Computed values

compound & space group & case & functional & result \\
\hline
HfTi3AlN3 & P-6m2 & -2% uniaxial strain along [11-20] & PET-OMat-S (machine-learned potential) & strain energy 4.647 meV per atom; uniaxial stress (+ tensile, − compressive) -6.290 GPa \\
MnCoNi₆ & No. 25 & +4.5% uniaxial strain along [001], other dimensions held & PET-OMat-S (machine-learned potential) & strain energy 18.93 meV per atom; uniaxial stress (+ tensile, − compressive) 11.65 GPa \\
Sn3Si2 & Cm & -3% biaxial strain in the (001) plane & SevenNet-0 (machine-learned potential) & strain energy 9.777 meV per atom; average of the two in-plane principal stresses (tension taken as positive) -1.722 GPa \\
Mg2H2O3 & - & sheet, +3% biaxial strain in its plane & LDA & strain energy 11.88 meV per atom; mean normal membrane stress (tension positive) 5.237 N/m \\
ZrTi3O8 & Cm & -1% biaxial strain in the (100) plane & GFN1-xTB (tight binding) & strain energy 1.500 meV per atom; average of the two in-plane principal stresses (tension taken as positive) -2.139 GPa \\
InGaP2 & Pmn21 & +2% uniaxial strain along [100], other dimensions held & GFN1-xTB (tight binding) & strain energy 3.479 meV per atom; uniaxial stress (+ tensile, − compressive) 2.272 GPa \\
Ge₂InSbTe₅ & No. 156 & +3% uniaxial strain along [1-100] & rev-vdW-DF2 & strain energy 3.839 meV per atom; uniaxial stress (+ tensile, − compressive) 1.401 GPa \\
NaAgCl2 & P-3m1 & -1.5% biaxial strain in the (0001) plane & PET-MAD-S 1.6 (machine-learned potential) & strain energy 1.148 meV per atom; average of the two in-plane principal stresses (tension taken as positive) -0.574 GPa \\